formula	system	functional	result
gaseous BI2	name: boron diiodide	ωB97M-V//ωB97X-D3(BJ)	B 2s contribution to the orbital occupied by the extra electron at the optimized anion geometry 36 %; I 5p contribution to the orbital occupied by the extra electron at the optimized anion geometry 34 %; B 2p contribution to the orbital occupied by the extra electron at the optimized anion geometry 26 %; contribution from outside the free atoms' occupied shells to the extra electron's orbital in the optimised anion 5 %; RMS radius of the excess-electron orbital in the relaxed anion 2.1 Å
gaseous BF(OH)	name: fluoro(hydroxo)boron	ωB97M-V//ωB97X-D3(BJ)	B 2s contribution to the orbital occupied by the extra electron at the optimized anion geometry 45 %; B 2p contribution to the orbital occupied by the extra electron at the optimized anion geometry 26 %; O 2p contribution to the orbital occupied by the extra electron at the optimized anion geometry 7 %; F 2p contribution to the orbital occupied by the extra electron at the optimized anion geometry 5 %; contribution from outside the free atoms' occupied shells to the extra electron's orbital in the optimised anion 16 %; RMS radius of the excess-electron orbital in the relaxed anion 1.8 Å